Calculated properties

| Formula | System | Theory | Remark | Result |
|---|---|---|---|---|
| Ru(C2H5)(CO)2* → Ru(C2H5)(CO)* + CO* on Ru(10-11) | - | rev-vdW-DF2 | this method puts whole depositions too far uphill | reaction energy for separately adsorbed reactants and products -0.13 eV |
| O-transfer step from adsorbed CH3CCC(CH3)O to the Mo(110) surface, CH3CCC(CH3)O* → CH3CCCCH3* + O* | - | RPBE//rev-vdW-DF2 | not checked against measurements | reaction energy for separately adsorbed reactants and products -1.36 eV |
| a-SiO2 in the dried state (surface concentration of free OH: 1.4/nm²) with Si sites that are strained and exposed | reaction MoOCl4 → MoOCl4* (with its Mo=O added across a bond of the surface's Si, which opens), A = 1.45 nm² per cell | r2SCAN+rVV10 | not checked against measurements; one patch of a glass that a learned potential made; the slab has a lower form | reaction energy to the adsorbed products, relative to the separated reactants -1.56 eV |